Simulation summary

amorphous-phase InGaZnO4, O atom (bonded to 1 In, 1 Ga and 1 Zn; 2.55 Å from the defect) at an O vacancy holding one H (charge -1; as H on metal; the missing O was bonded to 1 In and 2 Zn; nearest metals Zn at 1.9 Å, In at 2.2 Å, Zn at 2.4 Å, Ga at 3.0 Å and Zn at 3.5 Å); HSE06 on r²SCAN geometries (remark: such values missed their lab check; a learned potential made the glass; metals trap two of the electrons, and in HSE06 such forms are almost never as stable as charge +1); ¹⁷O QCC (C_Q) 5.88 MHz
4H-silicon carbide, N interstitial (N_i), 4H polytype, neutral, 1 unpaired electron, 1e20 defects/cm³; r²SCAN + T-matrix and Boltzmann transport (remark: this method missed its lab check; leaves out scattering by the defect's spin or reorientation); mean defect-induced phonon scattering rate at 2 THz 0.20 ns⁻¹; mean defect-induced phonon scattering rate at 3 THz 1.3 ns⁻¹; mean defect-induced phonon scattering rate at 4 THz 5.9 ns⁻¹; mean defect-induced phonon scattering rate at 6 THz 110 ns⁻¹; mean defect-induced phonon scattering rate at 8 THz 120 ns⁻¹; mean defect-induced phonon scattering rate at 12 THz 80 ns⁻¹
silicon, substitutional Pt (PtSi), net spin 0 μB at charge +2 and 1 μB at charge +1; DD-r²SCAN; mass-weighted lattice relaxation ΔQ between the +2 and +1 charge states 2.03 amu^½ Å; maximum ionic displacement between the +2 and +1 charge states 0.11 angstrom
Ruddlesden-Popper Sr4Ti3O10, (001) film at -0.5% biaxial strain, space group Cmce, the ideal Ruddlesden-Popper cell's axes a ≤ b, single domain at 0 K and fixed strain; r²SCAN+rVV10 with PBEsol's Born charges and ε∞ (remark: this method missed its lab check); minimum eigenvalue of the total (electronic + ionic) dielectric tensor 40.0; intermediate principal value of the static permittivity tensor 157; static dielectric constant εs (largest principal component) 161
a single Mo adatom at a close-packed step, with Al in every second site of its edge, of Mo(110); transition-state theory on RPBE with r²SCAN+rVV10's prefactor (remark: the same calculation in r2SCAN+rVV10 missed its lab check on barriers; the adatom is metastable, as it's lower once it enters or rearranges the surface; the added element's arrangement is assumed); per-path rate constant for hopping along the foot of the step at 25 °C 8.4 s⁻¹; per-path rate constant for hopping along the foot of the step at 100 °C 1600 s⁻¹; per-path rate constant for hopping along the foot of the step at 250 °C 650000 s⁻¹; per-path rate constant for hopping along the foot of the step at 400 °C 1.8e+07 s⁻¹
gas-phase reaction Hf(CH3O)3Cp + Si(OH)(CH3)(OSiH3)2 → Hf(OSi(CH3)(OSiH3)2)(CH3O)2Cp + CH3OH, second reactant: a molecular model of a silanol beside a methyl; surface modeled: a low-k organosilicate; ωB97M-V//ωB97X-D3(BJ); Eckart tunneling correction factor for the highest transition state at 100 °C 1; Eckart tunneling correction factor for the highest transition state at 200 °C 1; Eckart tunneling correction factor for the highest transition state at 300 °C 1; Eckart tunneling correction factor for the highest transition state at 400 °C 1
N dangling bond (backed by two Si) near the interface of Si3N4 on the polar faces of GaN, 5.2 Å into the amorphous Si3N4 from interface 1, the Ga face, (0001), of GaN against Si3N4, total charge 0, reaction: N• + H2 → N-H + H; LC-ωPBE (remark: one path at one site in one model; not checked against measurements); IS energy referenced to the separated reactants, neutral dangling bond and gas-phase H2 0.45 eV; saddle-point energy relative to the neutral dangling bond and H2 at infinite separation 1.14 eV; final-state energy relative to the isolated neutral dangling bond and gas-phase H2 0.12 eV; reaction energy from isolated reactants to isolated products -0.06 eV
amorphous In-Ga-O with In:Ga = 1:1, In atom (bonded to 6 O; 3.19 Å from the defect) at interstitial H (charge -1; as H on metal; nearest metals Ga at 1.7 Å, Ga at 2.2 Å, In at 2.3 Å, In at 2.9 Å and Ga at 3.1 Å); LAK on r²SCAN geometries (remark: such values missed their lab check, which had only other elements; a learned potential made the glass; usually not the lowest form at this charge; includes a lasting rearrangement of the glass); ¹¹⁵In nuclear quadrupole coupling constant (C_Q) 345 MHz
splitting of Al(CH3)ClF* into AlClF* and CH3* on Al-terminated γ-TiAl(110); harmonic transition-state theory on r²SCAN+rVV10//rev-vdW-DF2 (remark: the same calculation in rev-vdW-DF2 missed its lab check on barriers; the slab's lower magnetic state isn't used); log10 of the forward rate constant in s⁻¹ at 200 °C 6.0; log10 of the forward rate constant in s⁻¹ at 300 °C 7.2; log10 of the forward rate constant in s⁻¹ at 400 °C 8.0; log10 of the backward rate constant in site⁻¹ s⁻¹ at 300 °C and unit coverages 10.5; log10 of the reactive sticking coefficient at 300 °C 0.0
AlN in the flat-layer P6_3/mmc-type hexagonal structure (planarity imposed), with Mg on 25% and Ta on 12.5% of cation sites, clamped to the wurtzite phase's (0001) plane at +2% biaxial strain, one quasi-random Al30Mg12Ta6N48 cell; r²SCAN+rVV10; effective coordination of N atoms 4.1; mean bond distance of N to its bonded neighbours 1.934 angstrom
amorphous indium gallium zinc oxide with an atomic ratio of In:Ga:Zn = 3:1:2, H atom (neighbours Zn at 1.72 Å (which has 4 O), Zn at 1.89 Å (5 O); nearest O at 2.04 and 2.38 Å) with the most spin in its sphere at interstitial H (charge 0; as H on metal; nearest metals Zn at 1.7 Å, Zn at 1.9 Å, Zn at 2.7 Å, In at 3.0 Å and Zn at 3.1 Å); HSE06 on r²SCAN geometries (remark: a learned potential made the glass; the structure isn't a minimum in HSE06; this form is never the stable one in HSE06); s-channel spin population in the atom's projector augmented-wave sphere 0.240 electrons
ZrCuGa [P63/mmc]; RPBE (remark: the lattice has imaginary phonons at 295 K in one or more functionals); unit-cell parameter a 4.2883 angstrom; lattice parameter c 6.4793 angstrom
gaseous Bi(OtBu)3, name: tris(tert-butoxo)bismuth; B2GP-PLYP-D3(BJ)//ωB97X-D3(BJ) (remark: not checked against measurements); vertical ionization energy 8.66 eV; IP_ad 8.34 eV; EA (adiabatic) 0.74 eV; vertical electron detachment energy of the anion 2.16 eV
α-quartz SiO2(0001) with a geminal silanol surface concentration of 9.7 × 10¹⁴ cm⁻², surface O atom (bonded to H and Si; accepting an H bond from O, donating an H bond to O; 0.3 Å below the surface's top heavy atom; one of 14 alike); r²SCAN on r²SCAN+rVV10 geometries; O Bader charge (ground state) -1.51 e; q_Bader(O) with the core hole (hole charge included) -0.88 e; range of initial-state O 1s core-level shifts among like atoms (max − min) 0.16 eV
pristine amorphous Al2O3 surface, reaction Al* + Hhfac(g) → Al(hfac)* + H* (on O) at a top Al atom (originally bonded to 3 O), 1.11 nm² cell; rev-vdW-DF2//r²SCAN+rVV10 (remark: not checked against measurements; one patch of a glass that a learned potential made); energy of reaction for ligand uptake -2.87 eV
amorphous Si2N2O surface model with NH2, OH and NH groups at respective areal densities of 1.7, 3.4 and 3.4 nm⁻², reaction AsH3 → AsH2* + H* (with the H going to the surface's N or O, opening one of the surface's Si-N bonds), 1.18 nm² cell, gas at 10 Pa; transition-state theory on r²SCAN+rVV10 (remark: this method missed its lab check on sticking probabilities; its edge-sharing tetrahedra may be unusually reactive; one patch of a glass that a learned potential made; the slab has a lower form); Ea(from adsorbed state, 250 °C) in the Arrhenius rate law 1.82 eV; log10 of the prefactor of the reaction from the adsorbed state in s⁻¹ at 250 °C 11.4; log10 of the rate constant from the adsorbed state in s⁻¹ at 250 °C -6.1; decadic logarithm of the reverse reaction rate constant, k in s⁻¹, at 250 °C -2.5; log10(forward TOF / s⁻¹) at 250 °C, without the back reaction -14.4